Crystal; System; Functional; Strain-induced change in total energy [meV atom⁻¹]; σ (uniaxial, tension positive) [GPa]
NaCl-type potassium iodide; -1.5% [110] uniaxial strain; PBEsol+D3(BJ); 0.323; -0.165